DFT results

sulvanite-type VCu₃Te₄ | hybrid DFT (HSE06) | computed minimum direct energy gap 1.366 eV